Task: estimate the ωB97M(2)//PBE0-D3(BJ) result for the gas-phase reaction NbBr2 → NbBr + Br (remark: not checked against measurements).
Answer: DH_298 (bond dissociation enthalpy) 437.2 kJ mol⁻¹

Task: estimate the r²SCAN-D4//PBE0-D3(BJ) result for the gas-phase reaction Li(triaz) → Li + triaz (triaz: 1,3-diisopropyltriazenido) (remark: not checked against measurements).
Answer: DH_298 (bond dissociation enthalpy) 335.3 kJ mol⁻¹

Task: estimate the PBE0-D3(BJ) result for the gas-phase reaction InCl2(iPr-amd) → InCl2 + iPr-amd (iPr-amd: N,N'-diisopropylacetamidinato) (remark: not checked against measurements).
Answer: DH_298 (bond dissociation enthalpy) 339.8 kJ mol⁻¹ and reaction entropy ΔSr (298 K, 1 bar) 198 J/(mol K)

Task: estimate the CCSD(T)//PBE0-D3(BJ) result for the gas-phase reaction Cu(nacnac)(C2H4) → Cu(nacnac) + C2H4 (nacnac: N,N'-dimethyl-2,4-pentanediiminato).
Answer: DH_298 (bond dissociation enthalpy) 137.4 kJ mol⁻¹

Task: estimate the CCSD(T)//PBE0-D3(BJ) result for the gas-phase reaction MnBr2 → MnBr + Br.
Answer: DH_298 (bond dissociation enthalpy) 377.9 kJ mol⁻¹

Task: estimate the r²SCAN-D4//PBE0-D3(BJ) result for the gas-phase reaction Co(hfac)2 → Co(hfac) + hfac (hfac: hexafluoroacetylacetonato) (remark: not checked against measurements).
Answer: DH_298 (bond dissociation enthalpy) 441.9 kJ mol⁻¹

Q: What does ωB97M(2)//PBE0-D3(BJ) give for the gas-phase reaction AsMe2(NiPr2) → AsMe2 + NiPr2 (remark: not checked against measurements)?
A: The DH_298 (bond dissociation enthalpy) is 239.9 kJ mol⁻¹.

Task: estimate the ωB97M(2)//PBE0-D3(BJ) result for the gas-phase reaction ZrCp2(NEt2)2 → ZrCp2(NEt2) + NEt2 (remark: not checked against measurements).
Answer: DH_298 (bond dissociation enthalpy) 285.2 kJ mol⁻¹

Q: What does ωB97M-V//PBE0-D3(BJ) give for the gas-phase reaction Sr(hfac)2 → Sr(hfac) + hfac (hfac: hexafluoroacetylacetonato) (remark: not checked against measurements)?
A: The DH_298 (bond dissociation enthalpy) is 522.8 kJ mol⁻¹, the ΔG_rxn at 298 K and 1 bar is 462 kJ mol⁻¹, the ΔG_rxn at 500 K and 1 bar is 417 kJ mol⁻¹ and the ΔG_rxn at 700 K and 1 bar is 371 kJ mol⁻¹.

Task: estimate the PBE0-D3(BJ) result for the gas-phase reaction AsCl2 → AsCl + Cl.
Answer: DH_298 (bond dissociation enthalpy) 313.4 kJ mol⁻¹ and reaction entropy ΔSr (298 K, 1 bar) 113 J/(mol K)

Q: What does r²SCAN-D4//PBE0-D3(BJ) give for the gas-phase reaction Ta(tBu)F4 → TaF4 + tBu?
A: The DH_298 (bond dissociation enthalpy) is 231.3 kJ mol⁻¹.

Task: estimate the CCSD(T)//PBE0-D3(BJ) result for the gas-phase reaction Ru(chd)(CO)3 → Ru(chd)(CO)2 + CO (chd: 1,3-cyclohexadiene).
Answer: DH_298 (bond dissociation enthalpy) 161.9 kJ mol⁻¹

Task: estimate the ωB97M(2)//PBE0-D3(BJ) result for the gas-phase reaction BCl2(OSiH3) → BCl(OSiH3) + Cl (remark: not checked against measurements).
Answer: DH_298 (bond dissociation enthalpy) 502.5 kJ mol⁻¹

Q: What does ωB97M-V//PBE0-D3(BJ) give for the gas-phase reaction AuCl(thf) → AuCl + THF (thf: tetrahydrofuran) (remark: this method missed its lab check)?
A: The DH_298 (bond dissociation enthalpy) is 131.3 kJ mol⁻¹, the ΔG_rxn at 298 K and 1 bar is 86 kJ mol⁻¹, the ΔG_rxn at 500 K and 1 bar is 54 kJ mol⁻¹ and the ΔG_rxn at 700 K and 1 bar is 23 kJ mol⁻¹.

Q: What does r²SCAN-D4//PBE0-D3(BJ) give for the gas-phase reaction Al(OH)2 → Al(OH) + OH (remark: not checked against measurements)?
A: The DH_298 (bond dissociation enthalpy) is 351.4 kJ mol⁻¹.

Q: What does CCSD(T)//PBE0-D3(BJ) give for the gas-phase reaction MgCpF → MgCp + F (remark: not checked against measurements)?
A: The DH_298 (bond dissociation enthalpy) is 590.4 kJ mol⁻¹.